crystal, system, theory, remark, result
H-terminated Ge(110) with one H per top-layer Ge atom, "etch step (*Ge)(*GeH)2GeI + I(g) → (*GeH)2GeI2 + *Ge• (I• breaking the Ge-Ge back bond), cell area 1.36 nm²", rev-vdW-DF2//r²SCAN+rVV10, not checked against measurements; without the halogen atom's spin-orbit coupling, "adsorption energy E_ads prior to reaction, with negative values for exothermic adsorption -0.66 eV; product energy with respect to the separated reactants -0.72 eV"
amorphous SiO2 bearing 1.4 free OH groups per nm², "ligand transfer O* + COF2 → O-COF* + F*, which hands F to a top Si atom (originally bonded to 4 O), cell area 1.45 nm²", ωB97M-V//r²SCAN+rVV10 with a CCSD(T) cluster correction, "not checked against measurements; one patch of a glass that a learned potential made; the site is in a strained three-membered ring; the surface is metastable, as it has a lower form", "adsorption energy E_ads prior to reaction, with negative values for exothermic adsorption -0.36 eV; product energy with respect to the separated reactants -2.26 eV"
clean adatom-covered Si(111)-(2×2) surface, "reaction Si2Cl6(g) → Si2Cl5* + Cl* (dissociative adsorption; Si2Cl5 goes to the Si rest atom and Cl to the Si adatom) at an adatom and the nearest rest atom (bare Si and bare Si), surface supercell of 1.54 nm²", HSE06-D3(BJ)//r²SCAN+rVV10, not checked against measurements, E_ads of the unreacted molecule (negative = bound) -0.72 eV; E_rxn (product vs. separated reactants) -2.91 eV
β-phase Si3N4(0001) at coverages of 6.0 NH2 nm⁻² and 6.0 NH nm⁻², "reaction N-H* + SiHMe(OEt)2 → N-SiHMe(OEt)* + EtOH (first ligand exchange), simulation cell of area 1.50 nm²", HSE06-D3(BJ)//r²SCAN+rVV10, not checked against measurements, "binding energy of the reactant to the surface (negative if bound) -0.77 eV; final-state energy with the by-product desorbed, referenced to the isolated reactants -0.08 eV; E(separated products) − E(separated reactants) at the best site found -0.16 eV; relative energy of the adsorbed product state before desorption (separated reactants = 0) -0.23 eV; desorption energy of the gas-phase product 0.15 eV"
(110)-oriented rutile TiO2 with a bare surface, "etch step *TiCl + HCl(g) → *TiCl-Cl + H (on 1 O) (HCl splitting its H-Cl bond; once the site has reacted with 1 HCl), cell area 1.15 nm²", RPBE//r²SCAN+rVV10, not checked against measurements; sensitive to the slab's thickness, "adsorption energy E_ads prior to reaction, with negative values for exothermic adsorption 0.07 eV"